Calculated properties

Within r2SCAN, HfZr2N2 (Immm) is found to have a net spin moment of 0.00 μ_B/atom.

Within r2SCAN, BaSrLa4O8 (Pmc2_1) is found to have a net spin moment of 0.00 μ_B/atom.

Rh2CoSn (I4/mmm) was studied in r2SCAN, where its mass per unit volume equals 10.83 g/cm3, its energy above the convex hull of competing phases equals 15 meV per atom, its cohesive energy equals 4.98 eV per atom and its DOS at E_F equals 0.35 per eV per atom.

Sr3GaGe3 (Imm2) was studied in r2SCAN, where its atomic volume equals 27.2 Å3/atom.

YSc3O6 (Ia-3) (carriers: electrons) was studied in HSE06, where its effective mass m* of electrons along the axis of smallest mass from the HSE06 hybrid functional equals 1.06 m0, its effective mass m* of electrons along the axis of largest mass from the HSE06 hybrid functional equals 1.06 m0, its assured HSE06 electron DOS effective mass equals 1.04 m0, its HSE06 Fermi surface complexity factor for electrons equals 1, its assured HSE06 conduction-band complexity factor equals 1 and its min[E_CB2(k) − E_CB1(k)] for k near the CBM (HSE06) equals 0.60 eV.

Sc2Se5O13 (P-1) was studied in r2SCAN, where its B_0 equals 29 GPa.

A (101) slab of MgTa3Os4 (I4/mmm) was studied in r2SCAN, where its surface energy equals 2.88 J m⁻².

Within r²SCAN+rVV10, a (011) slab of NaCdBi (Pnma) is found to have a surface energy of 0.48 J m⁻².